Calculated properties

## SrCd in Pm-3m, (321) surface
r2SCAN meta-GGA results
work function Φ: 2.72 eV